CsCd4Bi3 in No. 123 was studied in LDA, where its reflectance at 589 nm equals 52.68 %, its refractive index at 589 nm equals 3.598, its extinction coefficient at 589 nm equals 3.045, its refractive index at 193 nm equals 0.527 and its extinction coefficient at 193 nm equals 1.543.
Al6NP4As in No. 156 was studied in MS1, where its median energy of the optical transitions equals 5.527 eV.
Ta4Co in No. 72 was studied in r²SCAN, where its volume equals 16.8 Å³ per atom.
Within HSE12, MnW3Co8 in No. 115 (on the lattice of NbW3Co8) is found to have a net moment of 1.68 μB per atom.